Relaxed structures from a DFT study of these cases:
- MoCl5 adsorbed on Si(100)-(2×1), with one OH and one H on each dimer, and every OH on the same side of the row
- the reaction O-H* + MoCl5 → O-MoCl4* + HCl on Si(100)-(2×1), with one OH and one H on each dimer, and every OH on the same side of the row
- the reaction Si-H* + MoCl5 → Si-Cl* + MoHCl4 on Si(100)-(2×1), with one OH and one H on each dimer, and every OH on the same side of the row
- the reaction Si-H* + MoCl5 → Si-MoCl4* + HCl on Si(100)-(2×1), with one OH and one H on each dimer, and every OH on the same side of the row

They can include metastable forms and reference structures, such as a clean host or a free molecule. Learned potentials proposed many of the starting structures, and made any amorphous part.

A slab (H24O4Si56), relaxed in r2SCAN+rVV10 with the first 32 atoms held:
84
Lattice="10.8715 0 0 0 10.8715 0 0 0 30" pbc="T T F"
H 0.806 0.806 6.006
H 6.239 0.804 6
H 1.912 1.912 6.006
H 7.35 1.914 6
H 3.524 3.524 6.006
H 8.957 3.522 6
H 4.63 4.63 6.006
H 10.068 4.632 6
H 0.804 6.239 6
H 6.242 6.242 6.006
H 7.348 7.348 6.006
H 1.914 7.35 6
H 3.522 8.957 6
H 8.959 8.959 6.006
H 4.632 10.068 6
H 10.066 10.066 6.006
Si 0 0 6.928
Si 5.436 0 6.928
Si 2.718 2.718 6.928
Si 8.154 2.718 6.928
Si 0 5.436 6.928
Si 5.436 5.436 6.928
Si 2.718 8.154 6.928
Si 8.154 8.154 6.928
Si 4.077 1.359 8.287
Si 9.513 1.359 8.287
Si 1.359 4.077 8.287
Si 6.795 4.077 8.287
Si 4.077 6.795 8.287
Si 9.513 6.795 8.287
Si 1.359 9.513 8.287
Si 6.795 9.513 8.287
Si 8.131 0.023 9.644
Si 5.457 2.696 9.643
Si 10.849 2.741 9.644
Si 8.176 5.415 9.643
Si 2.695 5.459 9.644
Si 0.022 8.132 9.643
Si 5.413 8.177 9.644
Si 2.74 10.851 9.643
Si 1.358 1.359 10.922
Si 4.075 4.076 10.922
Si 6.793 6.795 10.922
Si 9.511 9.512 10.922
Si 6.795 1.36 11.079
Si 9.513 4.079 11.08
Si 1.359 6.796 11.08
Si 4.078 9.514 11.079
Si 2.726 2.707 12.243
Si 5.445 5.423 12.24
Si 8.162 8.143 12.242
Si 0.01 10.859 12.24
Si 8.158 2.716 12.477
Si 0.004 5.434 12.478
Si 2.722 8.152 12.476
Si 5.44 10.87 12.478
Si 9.585 1.279 13.717
Si 4.014 1.424 13.732
Si 1.43 3.998 13.723
Si 6.732 4.142 13.732
Si 4.149 6.714 13.716
Si 9.449 6.86 13.732
Si 6.866 9.434 13.722
Si 1.297 9.578 13.731
Si 2.218 0.503 14.942
Si 0.495 2.206 14.944
Si 4.936 3.22 14.942
Si 3.215 4.928 14.945
Si 7.653 5.94 14.942
Si 5.929 7.644 14.942
Si 10.372 8.657 14.942
Si 8.652 10.363 14.945
H 2.581 0.138 16.345
H 5.3 2.853 16.345
H 8.016 5.574 16.345
H 10.736 8.292 16.345
O 10.829 2.586 16.475
O 2.689 5.318 16.476
O 5.392 8.026 16.472
O 8.126 10.754 16.476
H 3.218 5.968 16.949
H 8.662 0.524 16.953
H 0.498 3.21 16.969
H 5.927 8.657 16.962

A slab (Cl4H23MoO4Si56, net moment 2 μB), relaxed in r2SCAN+rVV10 with the first 32 atoms held:
88
Lattice="10.8715 0 0 0 10.8715 0 0 0 30" pbc="T T F"
H 0.806 0.806 6.006
H 6.239 0.804 6
H 1.912 1.912 6.006
H 7.35 1.914 6
H 3.524 3.524 6.006
H 8.957 3.522 6
H 4.63 4.63 6.006
H 10.068 4.632 6
H 0.804 6.239 6
H 6.242 6.242 6.006
H 7.348 7.348 6.006
H 1.914 7.35 6
H 3.522 8.957 6
H 8.959 8.959 6.006
H 4.632 10.068 6
H 10.066 10.066 6.006
Si 0 0 6.928
Si 5.436 0 6.928
Si 2.718 2.718 6.928
Si 8.154 2.718 6.928
Si 0 5.436 6.928
Si 5.436 5.436 6.928
Si 2.718 8.154 6.928
Si 8.154 8.154 6.928
Si 4.077 1.359 8.287
Si 9.513 1.359 8.287
Si 1.359 4.077 8.287
Si 6.795 4.077 8.287
Si 4.077 6.795 8.287
Si 9.513 6.795 8.287
Si 1.359 9.513 8.287
Si 6.795 9.513 8.287
Si 8.135 0.023 9.649
Si 5.455 2.704 9.649
Si 10.852 2.738 9.647
Si 8.178 5.409 9.645
Si 0.027 8.133 9.648
Si 5.408 8.175 9.645
Si 2.732 10.851 9.649
Si 2.695 5.461 9.652
Si 1.357 1.363 10.933
Si 4.074 4.085 10.933
Si 6.785 6.785 10.91
Si 9.523 9.517 10.923
Si 6.8 1.366 11.075
Si 9.528 4.079 11.079
Si 1.36 6.796 11.092
Si 4.06 9.501 11.078
Si 8.171 8.126 12.211
Si -0.001 0.003 12.268
Si 2.72 2.719 12.256
Si 5.435 5.443 12.261
Si 8.176 2.72 12.485
Si 0.019 5.426 12.508
Si 2.715 8.142 12.526
Si 5.425 10.868 12.455
Si 6.858 9.421 13.643
Si 4.006 1.407 13.716
Si 6.747 4.149 13.715
Si 9.433 6.846 13.725
Si 9.596 1.303 13.756
Si 1.456 4.01 13.764
Si 4.151 6.717 13.779
Si 1.295 9.6 13.765
Si 5.005 3.155 14.93
Si 10.315 8.665 14.932
Si 8.588 10.365 14.934
Si 2.236 0.507 14.998
Si 0.529 2.222 15.031
Si 3.318 4.847 15.025
Si 7.644 5.939 14.964
Si 5.963 7.675 14.978
H 5.388 2.769 16.317
H 2.687 0.123 16.363
H 7.995 5.548 16.356
O 7.93 10.663 16.42
O 5.549 8.205 16.481
O 0.093 2.629 16.559
O 3.129 5.061 16.635
Cl 0.14 5.87 16.603
H 0.059 3.568 16.788
H 2.378 5.597 16.931
H 6.135 8.86 16.878
H 8.575 10.833 17.124
Mo 0.071 8.195 17.295
Cl 2.304 8.106 17.643
Cl 10.844 10.487 17.717
Cl 9.063 7.748 18.456

A slab (H24O4Si56), relaxed in r2SCAN+rVV10 with the first 32 atoms held:
84
Lattice="10.8715 0 0 0 10.8715 0 0 0 30" pbc="T T F"
H 0.806 0.806 6.006
H 6.239 0.804 6
H 1.912 1.912 6.006
H 7.35 1.914 6
H 3.524 3.524 6.006
H 8.957 3.522 6
H 4.63 4.63 6.006
H 10.068 4.632 6
H 0.804 6.239 6
H 6.242 6.242 6.006
H 7.348 7.348 6.006
H 1.914 7.35 6
H 3.522 8.957 6
H 8.959 8.959 6.006
H 4.632 10.068 6
H 10.066 10.066 6.006
Si 0 0 6.928
Si 5.436 0 6.928
Si 2.718 2.718 6.928
Si 8.154 2.718 6.928
Si 0 5.436 6.928
Si 5.436 5.436 6.928
Si 2.718 8.154 6.928
Si 8.154 8.154 6.928
Si 4.077 1.359 8.287
Si 9.513 1.359 8.287
Si 1.359 4.077 8.287
Si 6.795 4.077 8.287
Si 4.077 6.795 8.287
Si 9.513 6.795 8.287
Si 1.359 9.513 8.287
Si 6.795 9.513 8.287
Si 8.127 0.033 9.64
Si 5.45 2.723 9.644
Si 2.701 5.458 9.648
Si 0.046 8.123 9.635
Si 5.415 8.168 9.641
Si 2.722 10.853 9.636
Si 10.845 2.74 9.65
Si 8.17 5.402 9.655
Si 1.351 1.359 10.931
Si 4.064 4.082 10.949
Si 6.751 6.754 10.936
Si 9.54 9.523 10.882
Si 4.073 9.518 11.048
Si 6.801 1.401 11.066
Si 9.521 4.078 11.104
Si 1.371 6.788 11.092
Si 8.227 8.085 12.137
Si 2.719 2.7 12.247
Si 10.843 0.012 12.262
Si 5.369 5.445 12.338
Si 5.41 0.045 12.408
Si 8.13 2.753 12.519
Si 0.066 5.385 12.501
Si 2.716 8.186 12.472
Si 6.973 9.516 13.473
Si 4.019 1.431 13.734
Si 9.487 6.838 13.69
Si 1.288 9.601 13.718
Si 9.571 1.329 13.781
Si 1.529 3.999 13.766
Si 6.65 4.134 13.802
Si 4.169 6.889 13.827
Si 6.143 7.777 14.714
Si 8.663 10.315 14.846
Si 2.216 0.503 14.935
Si 0.522 2.236 14.947
Si 7.686 5.951 14.912
Si 10.384 8.638 14.911
Si 4.868 3.188 15.055
O 3.478 6.222 15.151
Si 2.962 4.66 15.612
H 2.585 0.109 16.33
H 5.455 2.589 16.3
H 10.694 8.292 16.333
H 7.99 5.734 16.363
O 5.988 8.615 16.376
O 7.833 10.396 16.358
O 0.071 2.672 16.489
H 6.711 9.34 16.513
H 0.68 3.325 16.868
H 8.234 0.033 17.071
H 5.889 8.063 17.163
